Calculated properties

amorphous SiO<sub>2</sub> with a surface OH concentration of 4.1 × 10¹⁴ cm⁻², etch step (*O)2SiF(OH) + HCl(g) → (*O)2SiClF + H2O(g) (HCl replacing OH), Si site, starting bonds (Å): F 1.59, O 1.59, O 1.61, O 1.63, cell 1.45 nm² | ωB97M-V//r2SCAN+rVV10 with a CCSD(T) cluster correction (remark: r2SCAN+rVV10 missed its lab check on barriers; one patch of a glass that a learned potential made; one site of one small amorphous model; the reference surface relaxed to a lower form; the surface is metastable, as it has a lower form) | E(TS) − E(adsorbed state) 1.06 eV